Computed values

[BEEF-vdW against the same mixture relaxed again] BaMgO₂ [P3₁21], compare: mixture: BEEF-vdW energy relative to the mixture of competing phases = 39 meV per atom
[DFT (r2SCAN)] Zr2Ir3Pt3 [P63/mmc]: bulk modulus K = 265 GPa
[r²SCAN+rVV10] LaAgSb₂O₅ [P4/mbm]: enthalpy of formation = -1.75 eV atom⁻¹
[PBEsol+DMFT at 600 K with a fixed double counting] Fe₃C₄H₆S₃ [C2/m], double counting: fixed, bands: pbesol, kelvin: 600: relative DMFT spectral weight of the magnetic ions at the poorer gap edge (taken as 0 for no gap or a gap set by a wide band) = 0.00 %
[DFT (r2SCAN)] ZnPdF₆(011̄2) surface [R3̄]: γ_surf = 0.41 J m-2
[the RPA on the spins' coupling (on r²SCAN+U's orbitals)] Ni₂Fe₂O₃(SeO₃)₂ [P321]: RPA ferromagnetic stabilization energy = -132 meV per magnetic atom
[r²SCAN+rVV10] InWO₃ [P1̄]: computed energy gap = 1.72 eV
[DFT (r2SCAN)] Cu₂ZnSiSeS₃ [Cm]: theoretical density = 4.41 g/cm³, energy relative to competing phases = 10 meV per atom, crystal binding energy relative to isolated atoms = 3.79 eV atom⁻¹